HSE06-D3(BJ)//r2SCAN+rVV10 gives the reaction C4H12NOSi* + H* → C4H13NOSi at a full inhibitor layer of bis(dimethylamino)dimethylsilane (bound by SiMe2(NMe2)2 + H* → SiC4H12N* + C2H7N; 2.8 per nm²) on w-CoO(0001) with a bridging OH density of 5.7 × 10¹⁴ cm⁻² (Co native oxide model) (cell footprint 1.40 nm²) (remark: r2SCAN+rVV10 missed its lab check on layers' densities and losses; the saddle may be that of another motion) an energy barrier to reaction of 2.14 eV.

rev-vdW-DF2//r2SCAN+rVV10 gives the reaction HfCp(OMe)3 → Hf(C5H5)(OMe)2* + OMe* (HfCp(OMe)3 = (cyclopentadienyl)trimethoxohafnium) at a full inhibitor layer of butanethiol (bound by BuSH → C4H9S* + ½ H2; 6.1 per nm²) on bare (111) face of copper (cell footprint 1.48 nm²) (remark: not checked against measurements; a surface atom is drawn up, over an unknown barrier; from a constrained structure, not a true saddle) a ΔETS (vs. separated reactants) of 3.63 eV, an activation energy from the adsorbed state of 4.02 eV and a ΔE‡ shift of the TS level by the inhibitor (inhibited − uninhibited, best site on each) of 3.79 eV.